Simulation summary

Q: What does harmonic transition-state theory on RPBE//rev-vdW-DF2 give for the elementary step IrF6* → IrF5* + F* on NH-covered Ir(211) with 7.3 preadsorbed NH per nm² (in-plane cell area 1.09 nm²) (remark: includes a transfer of charge that depends on the cell, and is probably overstated; the layer rearranges into a higher form than its reference, and a lower one may exist; may be too fast, as any rise to the separated fragments isn't counted)?
A: The log10 of the forward rate constant in s⁻¹ (200 °C) is -4.4, the log10 of the forward rate constant in s⁻¹ (300 °C) is -1.6 and the log10 of the forward rate constant in s⁻¹ (400 °C) is 0.4.

Q: What does HSE06 on r²SCAN geometries give for InSb (F-43m) with Hg on 3.12% of the In sites (4.5×10²⁰ cm⁻³) (periodic array of neutral dopants, at the undoped r2SCAN+rVV10 lattice, no spin-orbit coupling) (remark: not checked against measurements)?
A: The Fermi level below the valence band edge (undoped host with as many holes in rigid bands) is 0.203 eV and the density of states at the Fermi level (undoped host with as many holes in rigid bands) is 3.5e+21 per eV per cm³.

Q: What does HSE06 ΔSCF on r²SCAN+rVV10 geometries give for a C atom (in C6H16NSi; bonded to 3 H and C; C-C 1.53 Å) of reacted SiH3(NiPr2) (split into C6H16NSi (on Ga and N) and H (on Ga)) on bare GaN(10-10) (coverage 1.01 per nm²) (remark: not checked against measurements; other products may be lower)?
A: The core-level C 1s binding-energy shift (relative to C bonded to 3 H and C in gaseous SiH3(NiPr2)) is -0.57 eV.

Q: What does DFT (PBEsol) give for the band of the scissor of SiH2 bonded to Cl and Si (one mode per cell) at the reacting site after the step SiH2Cl2(g) → SiH2Cl* + Cl* (at two neighbouring top atoms (bare Si and bare Si)) on otherwise hydrogen-covered silicon (111) face (in-plane cell area of 1.2 nm²) (remark: the product may have lower forms)?
A: The harmonic wavenumber is 872 cm-1.

Q: What does HISS give for a Si dangling bond (backed by three C) with Sb in place of the Si near the interface of nitrided SiO2 on the polar faces of 4H-SiC (0.7 Å into 4H-SiC from interface 1, Si face (0001) of 4H-SiC against nitrided SiO2) (remark: one site in one model; not checked against measurements)?
A: The passivation reaction energy (negative if exothermic) exchanging atoms with rhombohedral Sb and Si (Fermi level at mid-gap of 4H-SiC) is 0.48 eV.

Task: estimate the r²SCAN-D4/SMD//B3LYP-D4 result for the cleavage of the Si–F bond in the Si(SiH3)3–F cluster model of halogen-etched silicon by OH⁻ in aqueous solution (6 additional explicit water molecules, 1 M etchant, associative mechanism) (remark: this method missed its lab check; the change with temperature is unreliable).
Answer: log10 of the Eyring rate per bond in s⁻¹ (80 °C, 1 mol/L of etchant) 9.8

Q: What does HSE06 at r²SCAN's lattice give for the hafnium–beryllium complex (Hf_Ga–Be_Ga) in β-Ga2O3 (space group C2/m, #12) (charge 0, at a 6-fold site of Ga and a 4-fold site of Ga, C1 symmetry, atom: the defect's Be, with 4 O as neighbours)?
A: The single-atom (Einstein) wavenumber (stiffest axis, with all other atoms held) is 700 cm-1.

Q: What does r²SCAN+rVV10 give for the ligand transfer F* + Ga(CH3)3 → CH3* + GaF(CH3)2, which hands CH3 to a top Mg atom (originally bonded to 5 F) on MgF2(110) (surface area of 1.58 nm² per cell) (remark: the ligand ends on another atom)?
A: The zero-point correction to the reaction energy (from the separated reactants to the separated products) is -0.03 eV.

Task: estimate the LAK on r²SCAN geometries result for an H atom (neighbours Ga at 1.63 Å (which has 3 O), In at 2.27 Å (5 O); nearest O at 2.63 and 2.65 Å) at an O vacancy holding one H (charge 0; as H on metal; the missing O was bonded to 3 Ga; nearest metals Ga at 1.6 Å, Ga at 1.9 Å, Ga at 2.3 Å, In at 3.3 Å and In at 3.7 Å) in amorphous ternary oxide containing indium and gallium in a mole ratio of 1 to 2 (remark: a learned potential made the glass; it may ionize in a larger cell; this form is never the stable one in HSE06).
Answer: net s spin on the atom (in its PAW sphere) 0.042 electrons

Q: What does r²SCAN+rVV10 give for the band of the scissor of CH2 bonded to C and Si (one mode per cell) at the reacting site after the step N-H* + Si(nPr)(OMe)3 → N-Si(nPr)(OMe)2* + MeOH on (0001)-oriented β-Si3N4 with 6.0 NH2 and 6.0 NH surface species per nm² (in-plane cell area of 1.5 nm²) (remark: such values missed their lab check in r2SCAN+rVV10; the product may have lower forms)?
A: The harmonic wavenumber is 1434 cm-1 and the harmonic wavenumber with D in place of H is 1054 cm-1.

Task: estimate the HSE06 on r²SCAN geometries result for a Ga atom (neighbours O at 1.94, 1.95, 1.99, 2.13 and 2.14 Å; H at 1.66 Å; nearest metal Zn at 2.63 Å; 1.66 Å from the defect) at an O vacancy holding two H (charge 0; as two H on metals; the missing O was bonded to 3 Ga and 1 Zn; nearest metals Ga at 1.7 Å, Ga at 2.0 Å, Ga at 2.4 Å, Zn at 2.7 Å and Ga at 3.5 Å) in amorphous In-Ga-Zn oxide (In:Ga:Zn = 1:4:1) (remark: such values missed their lab check; a learned potential made the glass).
Answer: quadrupole coupling C_Q of ⁷¹Ga -18.9 MHz and field-gradient asymmetry η 0.46

Task: estimate the rev-vdW-DF2 result for Ru(CO)5 adsorbed on H-precovered Ru(0001) with 7.5 H atoms per nm² (in-plane cell area 1.59 nm²) (remark: this method missed its lab check on clean surfaces; a ligand is bound by another atom than usual; it may split as it lands; an adsorbed state may be short-lived).
Answer: change in adsorption energy from the clean surface (positive if weaker) 0.21 eV

Task: estimate the HSE06 ΔSCF on r²SCAN+rVV10 geometries result for a C atom (bonded to O and Mo; C-O 1.14 Å, C-Mo 2.06 Å; one of 2 alike) of intact adsorbed Mo(CO)6 on bare AlN(10-10) (coverage 1.08 per nm²) (remark: not checked against measurements; a bond of the surface opens).
Answer: core-level C 1s binding-energy shift (relative to C bonded to O and Mo in gaseous hexacarbonylmolybdenum) -2.73 eV

Task: estimate the ωB97M-V//r²SCAN+rVV10 result for a neutral B atom on Ga's site in bare GaP(110) (A = 1.25 nm² per surface cell) (remark: r2SCAN+rVV10 missed its lab check).
Answer: segregation energy from the sixth atomic layer to the top atomic layer (negative if favourable) -0.09 eV, segregation energy from the sixth atomic layer to the second atomic layer (negative if favourable) -0.13 eV, segregation energy from the sixth atomic layer to the third atomic layer (negative if favourable) -0.05 eV and segregation energy from the sixth atomic layer to the fourth atomic layer (negative if favourable) -0.03 eV

Q: What does r²SCAN+rVV10 give for the reaction O-H* + WF6 → O-WF5* + HF (first ligand exchange) on dried amorphous SiO2, with strained, exposed Si and 1.4 free OH per nm² (1.45 nm² cell) (remark: one patch of a glass that a learned potential made)?
A: The H-F distance at the transition state (a bond that the reaction forms) is 1.06 Å, the W-O distance at the transition state (a bond that the reaction forms) is 2.02 Å, the O-H distance at the transition state (a bond that the reaction breaks) is 1.32 Å, the W-F distance at the transition state (a bond that the reaction breaks) is 2.21 Å and the lower bound on the transition state's imaginary frequency is 284 cm-1.

Task: estimate the r2SCAN meta-GGA result for substitutional Cu on Mo sites at the MoSi2(110)/TaN(0001) interface (tetragonal MoSi2, Ta-terminated WC-type TaN) (0.71 nm² of interface per solute atom, surface cell ratio 4:9, relative rotation 0.1°, residual TaN strain 2.8% / 2.5%) (remark: not checked against measurements; an idealized interface, with no sites tried inside the TaN; the host has moments that may be an artifact; the conductor would break within itself first).
Answer: free-surface segregation energy from a substitutional site in bulk MoSi2 (negative if bound) (solute on the TaN fracture surface) -1.96 eV